Simulation summary

PBEsol+D3(BJ) run on Mg6La4AgAu [Fmm2] (remark: doubtful: it includes the strain energy of another functional's geometry) finished: formation energy per atom = -0.15 eV/atom
PET-OMAD-S (machine-learned potential) run on CsZnInBr2Cl4 [C2] finished: formation energy per atom = -1.31 eV/atom
r2SCAN+D3(BJ) run on In₂GaSe₃ [C2/m, #12] finished: mean Ga–neighbor distance (4 nearest neighbors) = 2.507 Å, mean In–neighbor distance (4 nearest neighbors) = 2.661 Å
PET-MAD-S 1.6 (machine-learned potential) run on SnSi₂ [P2/m, #10] finished: cell volume per atom = 24.6 Å³ per atom
optB86b-vdW run on Ge₂Si₃C₂ [R3m, #160], at a pressure of 6 GPa finished: calculated band gap = 0.00 eV
HSE06 run on CdZn₄Se₂Te₃ [R3m, #160], ε_[1-100] = +1%, uniaxial finished: calculated band gap = 1.09 eV
r2SCAN run on fluorite-type PtSn2 [Fm-3m] finished: unit-cell parameter a = 6.492 Å, ρ = 10.50 g/cm3, average nearest-neighbor distance = 2.811 Å, mean Sn–neighbor distance (4 nearest neighbors) = 2.811 Å; vs measured: a = 6.425 Å (fluorite type)
r2SCAN run on Zn₃MoN₄ [Pmn2₁, #31], -3% biaxial (001) strain at constant perpendicular cell length finished: lowest zone-center optical phonon frequency (negative if imaginary) = 104.4 cm-1, mean electronic dielectric constant ε_∞ = 7.133, n_∞ (orientational average) = 2.671
r2SCAN run on ordered PtSi₀.₂₅Ge₀.₇₅ [Pmm2, #25] finished: lowest zone-center optical phonon frequency (negative if imaginary) = -38.48 cm-1
r2SCAN+rVV10 run on ordered In₀.₅Ga₀.₅Ni [P4/mmm, #123] finished: DOS within ~0.2 eV of E_F = 0.418 states/eV per atom, Fermi velocity averaged over the Fermi surface = 6.705 10⁵ m/s
vdW-DF2 run on Al3NP2 [Imm2] finished: lowest zone-center optical phonon frequency (negative if imaginary) = 164.4 cm-1
PBEsol run on HfTaCu [P4/nmm, #129] (remark: without LO-TO splitting) finished: ω_max(Γ) = 183 cm-1
r2SCAN+SOC run on Au₃BiTe₄ [C2/m, #12] (remark: doubtful: it includes the strain energy of another functional's geometry) finished: formation energy per atom = -0.06 eV/atom
PET-OMAD-S (machine-learned potential) run on BaSr₂Cu [P4mm, #99] (remark: without LO-TO splitting) finished: ω_max(Γ) = 108 cm-1
PBE0 run on PbGeO₄ [I4₁md, #109], fixed SnGeO₄ cell finished: calculated band gap = 3.10 eV
PBEsol run on InGaAsSb [R3m, #160] finished: formation energy per atom = -0.08 eV/atom